Within optB86b-vdW, 4-layer GaS with AbbA CaaC AccA CaaC stacking (sites lettered from the bottom, anions in capitals) (remark: not checked against measurements) is found to have a site-averaged electrostatic potential difference φ_2 − φ_1 (layers indexed bottom to top) of 22.2 mV, a site-averaged electrostatic potential difference φ_3 − φ_2 (layers indexed bottom to top) of -0.3 mV and a site-averaged electrostatic potential difference φ_4 − φ_3 (layers indexed bottom to top) of -7.5 mV. Within r2SCAN+rVV10, a 5-layer stack of H-MoTe2 in AbA BcB AbA BcB CaC stacking (sites lettered from the bottom, anions in capitals) (remark: not checked against measurements) is found to have a site-averaged electrostatic potential difference φ_2 − φ_1 (layers indexed bottom to top) of -42.1 mV, an interlayer charge transfer (electrons moving from layer 1 up to layer 2) of 1.44 ×10¹² cm⁻², a site-averaged electrostatic potential difference φ_3 − φ_2 (layers indexed bottom to top) of 48.3 mV, an interlayer charge transfer (electrons moving from layer 2 up to layer 3) of -1.59 ×10¹² cm⁻², a site-averaged electrostatic potential difference φ_4 − φ_3 (layers indexed bottom to top) of -51.6 mV and an interlayer charge transfer (electrons moving from layer 3 up to layer 4) of 1.60 ×10¹² cm⁻². a 6-layer WSe2 film with stacking AbA BcB AbA CaC AbA BcB, lettered from the bottom (sites lettered from the bottom, anions in capitals) was studied in rev-vdW-DF2 (remark: not checked against measurements), where its site-averaged electrostatic potential difference φ_2 − φ_1 (layers indexed bottom to top) equals -40.9 mV, its site-averaged electrostatic potential difference φ_3 − φ_2 (layers indexed bottom to top) equals 51.8 mV, its site-averaged electrostatic potential difference φ_4 − φ_3 (layers indexed bottom to top) equals 52.2 mV, its site-averaged electrostatic potential difference φ_5 − φ_4 (layers indexed bottom to top) equals -52.4 mV and its site-averaged electrostatic potential difference φ_6 − φ_5 (layers indexed bottom to top) equals -62.3 mV. Within optB86b-vdW, GaSe 4-layer slab, AbbA/BccB/CbbC/AccA stacking (sites lettered from the bottom, anions in capitals) (remark: not checked against measurements) is found to have a site-averaged electrostatic potential difference φ_2 − φ_1 (layers indexed bottom to top) of -13.6 mV, a site-averaged electrostatic potential difference φ_3 − φ_2 (layers indexed bottom to top) of 0.0 mV and a site-averaged electrostatic potential difference φ_4 − φ_3 (layers indexed bottom to top) of 13.6 mV.